1. amorphous 1:1:4 indium-gallium-zinc oxide, O atom (bonded to 4 Zn; 2.66 Å from the defect) at an O vacancy holding one H (charge -1; as H on metal; the missing O was bonded to 1 In and 2 Zn; nearest metals Zn at 1.6 Å, Zn at 1.8 Å, In at 1.8 Å, In at 2.8 Å and Zn at 2.8 Å): LAK on r2SCAN geometries (remark: such values missed their lab check; a learned potential made the glass; metals trap two of the electrons, and in HSE06 such forms are almost never as stable as charge +1) ¹⁷O quadrupolar coupling constant C_Q 1.94 MHz
2. gas-phase reaction In(OAc)3 → In(OAc)2 + OAc: a collision-limit estimate on CCSD(T)//PBE0-D3(BJ) (remark: not checked against measurements; the program warned about an electronic state) log10 of the upper limit to the high-pressure-limit rate constant (s⁻¹) at 200 °C -25.1, log10 of the upper limit to the high-pressure-limit rate constant (s⁻¹) at 300 °C -17.1, log10 of the upper limit to the high-pressure-limit rate constant (s⁻¹) at 400 °C -11.5
3. gaseous Ti(NCO)(NMe2)3, name: tris(dimethylamido)(isocyanato)titanium: r2SCAN-D4//ωB97X-D3(BJ) (remark: not checked against measurements) vertical ionisation energy (VIE) 7.67 eV, adiabatic ionization energy (AIE) 7.07 eV, adiabatic electron affinity 0.54 eV, anion vertical detachment energy 1.09 eV
4. Sn-substituted AlN (P63mc, Al-site dopant fraction 6.25%, dopant concentration 3.0×10²¹ cm⁻³), neutral dopants arranged periodically, fixed undoped r2SCAN cell, without spin-orbit interaction: LAK on r2SCAN geometries (remark: not checked against measurements) VBM energy of the doped crystal relative to the pristine VBM, after alignment at the host cores -0.020 eV, retained spectral weight at the valence band maximum (VBM) 88 %, Sn contribution to the valence band maximum 2.1 %, difference in valence band edge energy between spin channels (minority minus majority) 0.065 eV
5. Ga on Si's site near the interface of SiO2 on Si3N4, 1.1 Å into the amorphous SiO2 from interface 2, at a site bonded to 1 N + 3 O: HSE06 hybrid DFT (remark: one site in one model; this method missed its lab check) vertical trap level E_T − E_V(a-Si3N4) for charge 0 → -1 1.15 eV, E_rel (q: 0 → -1, after the vertical transition) 1.03 eV, configuration coordinate displacement ΔQ for the 0/-1 transition 1.9 amu^½ Å
6. Mo3Si [Pm-3n], Ni impurity, rich limits from the elemental reference phases or the onset of spontaneous vacancy formation, neglecting secondary compound phases: optB86b-vdW on r2SCAN geometries (remark: not checked against measurements) equilibrium E_a for interstitial diffusion from the ground-state site, Mo-rich 5.14 eV, equilibrium E_a for interstitial diffusion from the ground-state site, Si-rich 4.17 eV
7. Cl-terminated rutile TiO2(110) with terminal and bridging chlorine coverages of 2.6 and 2.6 nm⁻², respectively, etch step *TiCl + *O + HF(g) + H2O(g) → *TiCl-F + *O-H + H2O(g) (HF splitting its H-F bond over TiCl and O, with H2O as the proton's relay), periodic surface cell, 1.15 nm² in area: r2SCAN+rVV10 (remark: not checked against measurements; includes the strain of a crowded layer; sensitive to the slab's thickness) coadsorption energy of the two molecules before reaction (negative = bound) -2.21 eV
8. O interstitial defect in amorphous InGaZnO4, at a site where it rests at charge 0 as a peroxide ion, with O bonded to Ga at 1.86 Å, and O bonded to Zn at 2.01 Å, In at 2.15 Å: HISS (remark: a learned potential made the glass; not checked against measurements, and a related check on crystals missed; a single hole may be bound too weakly; one site in one model; includes a lasting rearrangement of the glass; a lower form of another sort isn't counted) defect correlation energy U_eff -1.35 eV
9. step in which adsorbed CH2C(O)CCHCHC and adsorbed O react to give adsorbed CHC(O)CCHCHC and adsorbed OH on Pt(111): r2SCAN+rVV10//rev-vdW-DF2 (remark: the same calculation in rev-vdW-DF2 missed its lab check) reaction barrier referenced to the separately adsorbed reactants 1.52 eV
10. freestanding HfO2 membrane with (111) faces and 6 cation layers, derived from the polar oIII polymorph (Pca2_1), polar axis c, 1 × (OH⁻ on +P face, H⁺ on −P face) per 45 Å² cell, 2 La on Hf sites and 1 O vacancy per cell, dopants in the outermost cation plane on the positive side: PBEsol on r2SCAN+rVV10 geometries (remark: not checked against measurements; sensitive to the arrangement of H) ΔE_vac(doped) − ΔE_vac(undoped) with ΔE_vac taken as positive minus negative polar face -1.32 eV
11. BeO:Zn (25 cat%), layered hexagonal structure with the layers fixed flat, fully relaxed, single Be36Zn12O48 SQS: r2SCAN+rVV10 (remark: not checked against measurements) energy relative to the wurtzite phase 264.3 meV per formula unit
12. aqueous-phase [WO2(C2H4NO2)(OH)2]−, distorted octahedral, singlet, ligand bound by 1 O on N and 1 carbonyl O, protonated at amide N; ligand, in any protonation state: acetohydroxamate: ωB97M-V/SMD//B3LYP-D4 with no outer waters energy of the highest occupied molecular orbital -8.912 eV, E(LUMO) (may correspond to a diffuse state) 0.953 eV, continuum solvation free energy ΔG_solv -343.6 kJ/mol, dipole moment μ about the centre of mass 14.76 D